Calculated properties

* the reactant complex of the gas-phase ligand exchange MgCp2 + AlCl3 → MgCpCl + AlCpCl2, singlet: ωB97X-D3(BJ) Mg-C distance (bond that the reaction breaks) 2.34 Å, Mg-C Mayer bond order (bond that the reaction breaks) 1.15, Al-Cl distance (bond that the reaction breaks) 2.10 Å, Al-Cl Mayer bond order (bond that the reaction breaks) 1.16, Mg-Cl distance (bond that the reaction forms) 5.25 Å, Mg-Cl Mayer bond order (bond that the reaction forms) 0.00